First-principles data

Formula & Symmetry & Case & Method & Remark & F self-force constant along the softest principal axis [eV/Å²] & on-site force constant of F along the intermediate principal axis [eV/Å²] & on-site IFC of F (stiffest axis) [eV/Å²] \\
\hline
diamond cubic silicon & Fd$\bar{3}$m & substitutional F (FSi), charge state +1, F relaxed off-center & DFT (r2SCAN) & rough, as an atom is too loosely held to be harmonic & 1.3 & 1.3 & 21.3 \\